DFT results

At the HSE06 ΔSCF on r²SCAN+rVV10 geometries level, a surface Al atom (bonded to 3 O, and to O of the adsorbate; 0.5 Å above the adsorbate-free surface's top heavy atom) beside intact adsorbed hexafluoroacetylacetone (enol) on bare α-Al2O3(0001) (coverage 0.73 per nm²) (remark: its lab check passed, but had no case like this; at best metastable, as a reacted form is lower; a bond of the surface opens) shows an Al 2p3/2 CLS relative to the substrate component of 0.39 eV.